Within r2SCAN+rVV10, the reaction Mg-O + H2O → Mg-OH + H-O of one molecule with one Mg-O bond in non-crystalline MgSiO3 (at one 1.97 Å bond picked for a low transition state and for a low product, with the attacked Mg bonded to 4 O, and the leaving O to 1 Si and 2 Mg at angles of 91° and 141° to the bond, in the product) (remark: a learned potential made the glass; other bonds change too; the attacked bond doesn't fully break) is found to have a q_Bader(attacked Mg) of 1.68 e, a QTAIM charge of the leaving O atom of -1.50 e, a QTAIM charge of the molecule's O atom of -1.46 e and a Bader charge q(H) of the transferred atom of 0.67 e.